crystal & case & theory & remark & smallest of the three pseudocubic lattice parameters [Å] & pseudocubic lattice parameter bpc, with apc ≤ bpc ≤ cpc [Å] & longest pseudocubic lattice constant [Å] \\
\hline
Hf0.25Zr0.75O2 in the tetragonal P42/nmc structure with Ca replacing 6.25% of the cations, charge-balanced by vacancies on 3.12% of the O sites & stress-free, one quasi-random Zr23Hf7Ca2O62 cell & r2SCAN+rVV10 & not checked against measurements; the tetragonal cell is distorted, and is tetragonal only on average & 5.111 & 5.114 & 5.159 \\